Computed values

When lacunar spinel AlMo₄S₈ (#216) is calculated with DFT-r2SCAN, the bulk modulus K is 98 GPa.